First-principles data

## 4H-SiC (P63mc), C on Si's site next to Mg on Si's site, 4H polytype, charge +1, spin 3/2, on the hexagonal site of Si and the quasi-cubic site of Si, about Cs symmetry, nucleus: Si with 4 C at 1.85 to 1.89 Å, 4.48 Å from the atom with the most spin, mean of 2 alike
r2SCAN on HSE06 geometries results
remark: the isotropic part lacks core polarization
isotropic hyperfine interaction with the ²⁹Si nucleus: 9.02 MHz
²⁹Si anisotropic HFCC A_aniso (A∥ = A_iso + 2A_aniso): -0.66 MHz